According to PBE+D3(BJ), HfSn3S8 [Cm] (remark: doubtful: it relaxed to a cell whose proportions differ from the given one's by over 8%) has a calculated gap between the highest occupied and lowest unoccupied levels of 0.195 eV.
According to PBE, neutral v(Zn) in ordered Mg0.5Zn0.5O [P3m1, No. 156] (36-atom cell, chemical potentials of the pure elements) has a formation enthalpy of 5.58 eV.
According to CHGNet 0.3.0 (machine-learned potential), C40 TaGe2(0001) surface (6.8 Å slab) has a specific surface energy of 0.77 J/m2.
At the SevenNet-l3i5 (machine-learned potential) level, the (100) surface of Zn2CdO3 (zinc cadmium oxide) [Cmc2_1, No. 36] (5.1 Å slab) shows a specific surface energy of 0.86 J/m2.
According to r2SCAN, the (010) surface of HfSnO4 (hafnium tin oxide) [P2_1/c, No. 14] (9.6 Å slab) has an electron affinity (EA) of 5.13 eV.
According to PBEsol, Sr(Ca) in CaSi2 (calcium silicide) [C2/m, No. 12] (site fraction 1/12) has a density of states within about 0.4 eV of the Fermi energy of 0.290 states/eV per atom.
Experiment gives bulk CoGa3 (tetragonal, P42/mnm) a band gap of 0 eV (a metal, no gap). According to PBE, the (100) surface of CoGa3 intermetallic [P4_2/mnm, No. 136] (6.3 Å slab) has a calculated band gap E_g of 0.00 eV.
At the rVV10 level, neutral v(Mo) in WMoSTe3 [P3m1, No. 156] (24 atoms per supercell) (remark: doubtful: the moment doesn't fit the electron count, so bands are partly filled on this k-mesh) shows a net μ_spin per cell of 0.683 μB and a maximum site-projected spin moment of 0.143 μB.
According to HSE06@PBE, tetragonal ZrO2(100) surface (3.6 Å slab) has an ionization potential (IP) of 7.27 eV.
According to PET-MAD-S 1.6 (machine-learned potential), In3GaN4 [Pm] has a V/N of 14.4 Å³/atom.
At the LDA level, the (110) surface of cubic BAs [F-43m] (15.2 Å film) shows an ionization potential (IP) of 5.33 eV.
At the PBE level, Cd2Zn3S4Se [R3m, No. 160] shows a directional harmonic mean hole mass ⟨1/m_h*⟩⁻¹ of 0.334 m_e, a Hill-averaged shear modulus G_H of 23.31 GPa, a Hill-averaged Young's modulus of 61.79 GPa, a second-order elastic constant C11 of 90.37 GPa and a second-order elastic constant C12 of 44.20 GPa.
According to PBE, neutral Zr(Ti) (site 2 of 2) in HfZrTi2O8 (hafnium zirconium titanium oxide) [I-4, No. 82] (24 atoms per supercell) has an average displacement of first-nearest-neighbor atoms away from the defect site of 0.143 Å and a displacement d_max of the most displaced host atom of 0.165 Å.
According to PBEsol, ordered Sn1.5Ge1.5N4 [R-3m, No. 166] has a lattice constant a of 6.121 Å and a unit cell dimension c of 14.96 Å.
When Bi2Se3 (R-3m) is measured, the band gap is 0.27 eV (tetradymite, 298 K). According to PBEsol+D3(BJ), alpha-Bi2Se3 (remark: doubtful: the gap is so narrow that the bands may be crossed or inverted) has a calculated min. direct gap of 0.089 eV.
According to PBEsol, a neutral Si-on-N antisite (site 4 of 4) in α-Si3N4 [P31c] (28-atom cell) has an average displacement of first-nearest-neighbor atoms away from the defect site of 0.214 Å and a displacement d_max of the most displaced host atom of 0.279 Å.